[r2SCAN+rVV10] MgMn4Te5 (Cmcm): formation enthalpy = -0.6 eV atom⁻¹
[r2SCAN+rVV10] monoclinic LiAuI3Br (Pc, no. 7): formation enthalpy = -0.6 eV atom⁻¹
[DFT-r2SCAN] cubic antiperovskite Ni3InC, without spin polarization: formation enthalpy = -0.1 eV atom⁻¹
[r2SCAN+rVV10] orthorhombic SrCdSiS4 (Ama2, no. 40): formation enthalpy = -1.3 eV atom⁻¹